DFT results

one adsorbed In atom on an Mo(211) substrate; r2SCAN+rVV10 (remark: the slab's magnetism may be an artefact); distance to the nearest Mo atom (at its lowest site): 2.83 Å; height above the clean surface's outermost atom (at its lowest site): 1.53 Å; Bader charge (at its lowest site): -0.11 e; magnitude of its Hirshfeld spin moment (at its lowest site): 0.01 μB